* CsCu2Cl3 in Cmcm: r2SCAN+rVV10 closest Cu–Cl contact distance 2.27 Å, closest Cs–Cl contact distance 3.45 Å
* V4GeC2Sb in P-6m2: DFT (r2SCAN) mean Bader effective charge Q$_B$ of V 1.27 e, mean Bader effective charge Q$_B$ of Ge -0.80 e, mean Bader effective charge Q$_B$ of C -1.82 e, mean Bader effective charge Q$_B$ of Sb -0.65 e
* N1 Y1 in P6$_3$/mmc: DFT (r2SCAN) single-crystal elastic constant C11 184 GPa, single-crystal elastic constant C12 141 GPa, single-crystal elastic constant C13 74.2 GPa, single-crystal elastic constant C33 292 GPa, single-crystal elastic constant C44 103 GPa
* Ca1 Cl8 Mn3 in R$\bar{3}$m: r2SCAN+U+rVV10 antiferromagnetic-to-paramagnetic transition temperature 6.3 K, mean-field transition temperature T$_{MF}$ 12 K, θ$_{CW}$ 8.8 K, bandwidth of spin-wave excitations 2.3 meV, fastest spin-wave speed 0.16 km s⁻¹, lowest magnon velocity 0.11 km s⁻¹
* ZrIrGa in Pnma: DFT (r2SCAN) electronic DOS at the Fermi energy 0.49 per eV per atom
* Bi1 F2 O4 Rb5 in Amm2: hybrid DFT (HSE06) calculated band gap 3.72 eV
* Bi3 Ga1 O11 Sb2 in Pc: r2SCAN shifted to the HSE06 gap refractive index n for 589 nm light polarised at 30° to the c axis 2.26, b-axis refractive index at 589 nm 2.27, index of refraction at 15° to the a-axis for a wavelength of 589 nm 2.27
* Sn1 Te5 in C2/m: r2SCAN+rVV10 bulk modulus K 26 GPa
* F8 Hg1 Li2 Rb3 in P$\bar{3}$m1: DFT (r2SCAN) EFG tensor eigenvalue V$_{zz}$ for Li -0.19 ×10²¹ V/m², lithium electric field gradient (EFG) asymmetry parameter 0.00, magnitude of the Li quadrupole coupling constant 0.184 MHz, highest zero-field quadrupole resonance frequency of the Li nuclei 0.092 MHz
* Al1 Ga3 Zn1 in P$\bar{1}$: DFT (r2SCAN) closest Zn–Ga contact distance 2.63 Å, closest Zn–Al contact distance 2.69 Å
* LaPd2Al in P63/mmc: DFT (r2SCAN) cell volume per atom 20.8 Å³/atom
* Li6CuB4O10 in P-1: DFT (r2SCAN) N$_v$ at 300 K 6e+20 cm^-3, energy separation to the next valence band of the same spin 0.80 eV, absolute energy difference between the majority- and minority-spin VBMs 0.36 eV